Computed values

- Si(111) with one H on each top Si atom, etch step (*Si)SiF3 + HF(g) → *SiH + SiF4(g) (HF breaking the last Si-Si back bond), 1.15 nm² surface cell: RPBE//r2SCAN+rVV10 (remark: not checked against measurements) binding energy of the reactant on the surface before reaction (negative if bound) -0.03 eV, energy of reaction between the separated reactants and the separated products -1.27 eV, reaction energy from the separated reactants to the adsorbed products, before desorption -1.22 eV, energy change on desorption of the gaseous product -0.05 eV
- α-cristobalite SiO2(101) with 4.9 Q3 silanols per nm², etch step (*O)2(*S)SiF + H2O(g) → (*O)(*S)SiF(OH) + *OH (H2O breaking the Si-O back bond; S in place of one of the site's O neighbours), 1.63 nm² surface cell: ωB97M-V//r2SCAN+rVV10 with a CCSD(T) cluster correction (remark: not checked against measurements) binding energy of the reactant on the surface before reaction (negative if bound) -0.61 eV, reaction energy relative to the separated reactants 0.43 eV